Computed values

Formula	Space group	System	Method	Remark	ΔEf [eV per atom]	measured
ordered Sn₀.₅Ge₀.₄Si₀.₁	Cm, No. 8	-	revTPSS	-	0.06	-
Pb₂AlNbO₆	Pmm2, No. 25	-	DFT (PBEsol)	-	-2.22	-
GeSb₂SeTe₃	R3m, No. 160	-	rev-vdW-DF2	-	-0.02	-
TaNbS₂Te₂	-	2D sheet	DFT (PBEsol)	-	-0.72	-
Sr₂SnTiO₆	P4/mmm, No. 123	-	DFT (r2SCAN)	doubtful: it includes the strain energy of another functional's geometry	-2.98	-
tetragonal zirconium(II) hydride	-	-	DFT (PBE)	-	-0.59	formation enthalpy = -164 kJ/mol (298 K, calorimetry)
CdPb₃STe₃	Pmm2, No. 25	-	DFT (PBE)	-	-0.30	-
tungsten monocarbide	P6₃mc, No. 186	-	DFT (PBEsol)	-	0.48	WC (P-6m2): formation enthalpy = -38 kJ/mol (298 K)
Li₂PdAu	Fm3̄m, No. 225	-	DFT (LDA)	-	-0.49	-
NiCoS₂	P3̄m1, No. 164	-	DFT (PBEsol)	-	-0.41	-
Li₅BiO	F4̄3m, No. 216	-	DFT (PBEsol)	-	-0.91	-
Zr₆PtGa₂	P6̄2m, No. 189	-	DFT (PBEsol)	-	-0.58	-
Ca₃Hf₃Ge₂C₂	P4̄m2, No. 115	-	DFT (PBEsol)	-	-0.29	-
Bi₂SeTe₂	R3̄m, No. 166	-	PBE+D3(BJ)	-	-0.30	formation enthalpy = -112 kJ/mol
InGaAlN3	I4mm	-	DFT (PBE)	-	-0.15	-
WMoSe₂S₂	P3m1, No. 156	-	DFT (PBE)	doubtful: it includes the strain energy of another functional's geometry	-0.71	-
Ge₁₁Sn₃	Cm, No. 8	-	DFT (PBEsol)	-	0.03	-
Hf3CrN4	Pm-3m	-	DFT (PBEsol)	-	-1.55	-
CoCuHg₂	P4/mmm, No. 123	-	DFT (PBE)	-	0.38	-
CuIn	Pm3̄m, No. 221	-	DFT (LDA)	doubtful: it includes the strain energy of another functional's geometry	0.14	-
MnFePt₂	Pmmm, No. 47	-	DFT (PBE)	-	-0.37	-
TiAl₂NbCo₈	R3m, No. 160	-	PBE+rVV10L	doubtful: it includes the strain energy of another functional's geometry	-0.22	-
Sn₇Si₅	P3m1, No. 156	-	PET-OMat-S (machine-learned potential)	-	0.17	-
SnGe₃O₇	C2, No. 5	-	DFT (PBEsol)	-	-1.57	-